First-principles data

Compound & Symmetry & System & Method & Remark & Result \\
\hline
orthorhombic Ta$_3$N$_5$ & - & Y$_{Ta}$ center, on the 4c site with 6 N neighbours at a mean 2.08 Å & HSE06 & this charge state isn't settled & distance from the Y atom to its nearest neighbour, N (charge +4) 2.23 Å; displacement of the Y atom from the lattice site (charge +4) 2.36 Å; distance from the Y atom to its nearest neighbour, N (charge +3) 2.19 Å; displacement of the Y atom from the lattice site (charge +3) 0.18 Å; distance from the Y atom to its nearest neighbour, N (charge +2) 2.28 Å; displacement of the Y atom from the lattice site (charge +2) 0.26 Å \\
S on Hf's site in free-standing monolayer 1T-HfS2 & - & - & r2SCAN+rVV10 + SOC & such values missed their lab check & transition level above valence band (+2/0) -0.57 eV; transition level below conduction band (+2/0) 2.13 eV; transition level relative to the vacuum level (+2/0) -7.21 eV; transition level above valence band (0/-2) 1.50 eV; transition level below conduction band (0/-2) 0.07 eV; transition level relative to the vacuum level (0/-2) -5.14 eV \\
gas-phase dissociation TiF4(py)⁺ (in loosely held pieces) → TiF3(py) + F⁺ & - & py: pyridine & ωB97M-V//ωB97X-D3(BJ) & not checked against measurements & dissociation energy at 0 K 12.85 eV \\
scandium-doped wurtzite GaN (50% of cation sites) with dopants only in alternate basal planes & - & stress-free, Ga24Sc24N48 cell, uniform polarization reversal through the layered hexagonal structure & r2SCAN+rVV10 & - & volume per cation site (at the transition state) 24.28 Å³; c/a ratio (at the transition state) 1.264; calculated band gap (at the transition state) 0.84 eV \\
exchange reaction Ga(CH$_3$)$_3$(g) + SiH$_2$Cl$_2$(g) → GaH(CH$_3$)$_2$(g) + SiHCl$_2$CH$_3$(g) & - & - & transition-state theory with Eckart tunneling on ωB97M-V//ωB97X-D3(BJ) & not checked against measurements & log10 of the rate constant in cm³ molecule⁻¹ s⁻¹ (100 °C, high-pressure limit) -27.9; log10 of the rate constant in cm³ molecule⁻¹ s⁻¹ (200 °C, high-pressure limit) -25.2; log10 of the rate constant in cm³ molecule⁻¹ s⁻¹ (300 °C, high-pressure limit) -23.4; log10 of the rate constant in cm³ molecule⁻¹ s⁻¹ (400 °C, high-pressure limit) -22.1 \\
H2S adsorbed on hydroxylated MgO(111), with 13.1 bridging OH per nm² & - & coverage 1.09 per nm², intact & r2SCAN+rVV10 & - & shortest hydrogen bond (S-H···O, from the adsorbate's H to the acceptor) 1.75 Å; largest change in S-H bond length on adsorption 0.054 Å \\
gas-phase reaction HfCpCl3 + Si(OH)(OSiH3)3 → Hf(OSi(OSiH3)3)Cl3 + CpH & - & second reactant: a molecular model of a lone silanol; surface modeled: silica & PBE0-D3(BJ)//ωB97X-D3(BJ) & not checked against measurements; another of the model's groups binds in the highest saddle, which may lie too low & activation enthalpy at 298 K (from separated reactants, singlet path) 39.4 kJ/mol \\
gas-phase reaction Zr(N(CH3)2)4 → ZrH(N(CH3)2)3 + CH3NCH2 & - & - & optB88-vdW//PBE0-D3(BJ) & the same calculation in ωB97M-V missed its lab check on main-group barriers; the saddle lies below the separated products & activation enthalpy at 298 K (one step) 157.5 kJ/mol \\
wurtzite Al$_{0.67}$Sc$_{0.33}$N with 2.08% Zn and 2.08% Si on the cation sublattice & - & stress-free, one quasi-random Al30Sc16SiZnN48 cell, single domain & LDA & not checked against measurements & elastic constant C11 308 GPa; elastic constant C12 158 GPa; elastic constant C13 141 GPa; elastic constant C33 189 GPa; elastic constant C44 99 GPa \\
Al3Ni & Pnma & antisite disorder, long-range order parameter 0.00, where 1 is ordered and 0 random & PBEsol & the lattice partly rebuilt itself on relaxing; a cell changed shape, which a film might not allow & density of states at the Fermi level 0.34 states/(eV atom); energy above the perfect crystal 0.158 eV/atom \\
a-InGaO (In:Ga = 2:1) & - & Ga atom (bonded to 5 O at 1.87 to 1.96 Å), defect-free, quenched sample 1 & HSE06 on r2SCAN geometries & such values missed their lab check; a learned potential made the glass & quadrupole coupling C_Q of ⁷¹Ga 12.4 MHz \\
glassy SiO_x at x = 1.75 (Si$_{40}$O$_{70}$ structural model) & - & reaction Si-O + HF → Si-F + H-O of one molecule with one Si-O bond, at one 1.62 Å bond picked as typical, with the attacked Si bonded to 4 O, and the leaving O to 2 Si at an angle of 125° to the bond & PBE0-D3(BJ) on r2SCAN+rVV10 geometries & the same calculation in r2SCAN+rVV10 missed its lab check on reaction energies; the glass is a bond-switching model; the attacked bond doesn't fully break & reaction energy (from the free gas and the empty glass, negative if favourable) 0.38 eV \\
HCl(aq) + Y(OH)$_2$(OYF$_2$(H$_2$O))(H$_2$O)(aq) → YF$_2$Cl(H$_2$O)(aq) + Y(OH)$_3$(H$_2$O)(aq) & - & undissociated molecules at 1 mol/L in pure water, no explicit solvent & r2SCAN-D4/SMD//B3LYP-D4 & checked against only a few measurements & Gibbs energy of reaction at 25 °C -33.2 kJ/mol \\
pre-reaction complex of the gas-phase oxidative addition IrCl(CO)$_2$ + SiH$_2$Cl$_2$ → Ir(SiH$_2$Cl)Cl$_2$(CO)$_2$ & - & singlet & ωB97M-V//ωB97X-D3(BJ) & not checked against measurements & enthalpy at 298 K relative to the separated reactants -73.6 kJ/mol \\
the Σ33 (441)[1-10] symmetric tilt grain boundary in bcc W & - & - & r2SCAN & this method missed its lab check & grain boundary energy 2.606 J/m²; excess volume per area 0.29 Å \\
AlN(10-10), with one NH2 on each top Al and one H on each top N & - & band of the N-C stretch of CH3 bonded to N (mixed with the C-C stretch of CH3 bonded to C; the 2nd highest in wavenumber of 3 such; one mode per cell) at the reacting site after the step N-H* + Hf(NEtMe)4 → N-Hf(NEtMe)3* + HNEtMe, 0.9 nm² cell & PBEsol & not checked against measurements; the product may have lower forms; rough, from few k-points & infrared intensity (per cell, summed over both in-plane directions) 11 km/mol \\
amorphous In-Zn oxide (In:Zn = 2:1) & - & O atom (bonded to 3 In and 1 Zn; to 1 In and 2 Zn without the defect; 2.63 Å from the defect) at interstitial H (charge -1; as H on metal; nearest metals Zn at 1.6 Å, Zn at 1.7 Å, In at 3.0 Å, Zn at 3.3 Å and In at 3.4 Å) & r2SCAN & such values missed their lab check; a learned potential made the glass; usually not the lowest form at this charge; the sign means little, as η is near 1 & quadrupole coupling C_Q of ¹⁷O 2.20 MHz; field-gradient asymmetry η 0.96 \\
β-Si$_3$N$_4$ & - & In$_{Si}$ center, charge -1, no free-carrier scattering, 1e20 defects/cm³, averaged over directions & r2SCAN + T-matrix and Boltzmann transport & this method missed its lab check on dopants that give free carriers; the defect's scattering is probably a little low; may not be converged in the phonon mesh; this method makes the pure crystal's conductivity far too high & added thermal resistivity at 300 K 11 m K/kW \\
gaseous Ga(O2CH) & - & name: (formato)gallium & ωB97M-V without VV10//ωB97X-D3(BJ) & - & dipole moment 0.53 D \\
MoBr$_4$ (g) + 4 SiH(CH$_3$)$_3$ (g) = Mo (s) + 4 SiBr(CH$_3$)$_3$ (g) + 2 H$_2$ (g) & - & - & ωB97M(2) with measured sublimation enthalpies & the same calculation in ωB97M-V missed its lab check & reaction enthalpy at 298 K -3.94 eV \\
reduced-density amorphous InGaZnO$_4$ (ρ = 5.24 g cm⁻³) & - & Ga atom (bonded to 4 O; 3.60 Å from the defect) at interstitial H (charge -1; as H on metal; nearest metals Zn at 1.6 Å, Zn at 1.7 Å, In at 3.3 Å, Zn at 3.4 Å and Zn at 3.4 Å) & r2SCAN & such values missed their lab check; a learned potential made the glass; usually not the lowest form at this charge & quadrupole coupling C_Q of ⁷¹Ga 20.3 MHz; field-gradient asymmetry η 0.26 \\
the reaction CH2NH2* → CHNH2* + H* on Si-terminated tetragonal WSi2(112) & - & - & rev-vdW-DF2 & the barrier may be too low, as DFT didn't follow the whole path & C-H distance in the transition state (breaking bond) 1.82 Å; magnitude of the transition state's imaginary frequency (rigid slab) 162 cm-1; net Bader charge on the adsorbate in the transition state -0.52 e; zero-point correction to the forward barrier -0.18 eV \\
CH$_3$CH$_2$CH_ad → CH$_3$CH$_2$C_ad + H_ad on Al-terminated γ-TiAl (110) & - & - & harmonic transition-state theory on RPBE//rev-vdW-DF2 & - & log10 of the forward rate constant in s⁻¹ (200 °C) 9.3; log10 of the forward rate constant in s⁻¹ (300 °C) 10.0; log10 of the forward rate constant in s⁻¹ (400 °C) 10.5; log10 of the backward rate constant in s⁻¹ (300 °C, per site at unit coverages) 6.3 \\
(101)-oriented alpha-cristobalite SiO$_2$ with 4.9 Q3 Si-OH surface sites per nm² & - & band of the antisymmetric C-H stretch of CH3 bonded to O (4 modes per cell) at the reacting site after the step O-H* + Si(nPr)(OMe)3 → O-Si(nPr)(OMe)2* + MeOH, 1.6 nm² cell & rev-vdW-DF2 & not checked against measurements; the product may have lower forms & infrared intensity (per cell, field normal to the surface) 17 km/mol \\
a-In$_2$O$_3$ & - & O atom (neighbours In at 2.10 Å (which has 5 O), In at 2.11 Å (6 O), In at 2.13 Å (5 O); 2.68 Å from the defect) at interstitial H (charge -1; as H on metal; nearest metals In at 1.8 Å, In at 2.0 Å, In at 2.5 Å, In at 3.3 Å and In at 3.7 Å) & r2SCAN & such values missed their lab check; a learned potential made the glass; usually not the lowest form at this charge & quadrupole coupling C_Q of ¹⁷O 4.58 MHz; field-gradient asymmetry η 0.39 \\
hydroxylated monoclinic HfO2(-111), with 2.3 terminal OH and 2.3 bridging OH per nm² & - & band of the bend of OH bonded to two Hf (mixed with the Hf-O stretch of OH bonded to two Hf; the 2nd highest in wavenumber of 3 such; one mode per cell) at the reacting site before the step O-HfCl3* + H2O → O-HfCl2(OH)* + HCl (earlier: HfCl4 binds at O-H and loses Cl as HCl), 1.3 nm² cell & PBEsol & not checked against measurements; less sure, as it couples to atoms that were held; rough, from few k-points & infrared intensity (per cell, summed over both in-plane directions) 82 km/mol \\
the gas-phase dissociative electron attachment e⁻ + Pt(allyl)2 → Pt(allyl) + allyl⁻ & - & - & r2SCAN-D4//ωB97X-D3(BJ) & not checked against measurements & thermochemical threshold energy at 0 K 3.53 eV \\
corundum (Al$_2$O$_3$) & - & F$_{O}$–Mg$_{Al}$ pair, charge 0, atom: F with 3 Al at 1.88 to 2.17 Å and 1 Mg at 1.98 Å, part of the defect & r2SCAN & - & Bader charge of F (ground state) -0.92 e \\
clean TiN(100) & - & reaction [C2H3O2]* + HfCl4 → Cl* + [C2H3O2]HfCl3* at a full inhibitor layer of acetic acid (bound by AcOH → C2H3O2* + ½ H2; 5.6 per nm²), 1.78 nm² cell & r2SCAN+rVV10 & not checked against measurements; in the adsorbed product the ligand only bridges to the surface; other bonds change too & reaction energy (from the separated reactants to the adsorbed products) -1.02 eV \\
isolated system of one neutral lithium atom and one neutral ruthenium atom & - & lowest electronic state found, relative to the separate atoms & scalar-relativistic ωB97M-V & not checked against measurements & interaction energy (0.8 Å apart) 60.92 eV; interaction energy (0.9 Å apart) 37.00 eV; interaction energy (1 Å apart) 22.30 eV; interaction energy (1.1 Å apart) 13.39 eV; interaction energy (1.2 Å apart) 8.071 eV; interaction energy (1.3 Å apart) 4.942 eV \\
rock-salt AgF & Fm-3m & r2SCAN structure & PBEsol & it has a gap, or nearly one, in some functional, so may be no metal; the lattice has imaginary phonons at 295 K in one or more functionals & ballistic conductance per area (across the (001) plane) 0.110 ×10¹⁵ S/m²; ballistic conductance per area (across the (110) plane) 0.124 ×10¹⁵ S/m²; ballistic conductance per area (across the (111) plane) 0.125 ×10¹⁵ S/m² \\
monoclinic (P21/c) HfO2 with Gd on 12.5% of the cation sites and compensating vacancies on 3.12% of the O sites & - & clamped to the polar phase's (001) plane at +2% biaxial strain, in its own lowest orientation, one quasi-random Hf28Gd4O62 cell & r2SCAN+rVV10 & - & effective coordination number of Gd 6.6; mean bond length of Gd 2.304 Å; effective coordination number of Hf 6.5; mean bond length of Hf 2.120 Å; effective coordination number of O 3.3; mean bond length of O 2.135 Å \\